{"formula": "the reaction CH2C(CH)CH2O* + O* → CH2C(C)CH2O* + OH* on Ru(10-15)", "xc": "rev-vdW-DF2", "remark": "this method missed its lab check", "activation energy relative to the separately adsorbed reactants [eV]": 1.18}
{"formula": "elementary step *MoO2Br2 + *AlH2 → *AlH2Br + *MoO2Br on the Mo(110) surface", "xc": "rev-vdW-DF2", "remark": "this method missed its lab check; only an estimate, as no saddle converged", "activation energy relative to the separately adsorbed reactants [eV]": 0.79}